Simulation summary

formula	space group	system	method	result
ordered CoGe1.75Si0.25	C2	-	RPBE	mean density of states in a window of roughly ±0.4 eV centred on E_F 0.418 states/eV per atom
Cd2ZnTe3	P3m1	-2.4% biaxial strain parallel to (0001)	PBE	strain component in the direction normal to (0001) 1.708 %
HfNBr	-	sheet	PET-OMat-S (machine-learned potential)	minimum optical phonon frequency ω_min at the Γ point (imaginary modes negative) 48.21 cm⁻¹
ordered Sn0.75Si0.25	R3m	-	PBE	density 4.952 g/cc; average nearest-neighbor distance 2.693 Å; unit-cell parameter a 4.491 Å; c lattice constant 22.13 Å; mean distance d_avg of the 4 nearest atoms from the Sn site 2.780 Å
cubic Rb2AgSbCl6	-	-2.4% biaxial strain parallel to (111)	LDA	computed min. direct gap 2.144 eV
K2TlIn	F-43m	-2.4% uniaxial strain along [110], other dimensions held	PBE	computed band gap E_g 0.00 eV
Gd2Co3Ga9	Cmcm	-	PBE+U	unit-cell parameter a 12.79 Å; b-axis lattice constant 7.426 Å; c lattice constant 9.492 Å
NiAs-type PtBi	P63/mmc	-	optB88-vdW	Fermi-surface average of v_F 8.149 10⁵ m/s; G_H 28.22 GPa; Hill Young's modulus E_H 77.29 GPa; elastic stiffness constant C11 126.8 GPa; elastic stiffness constant C12 86.02 GPa; elastic stiffness constant C13 71.82 GPa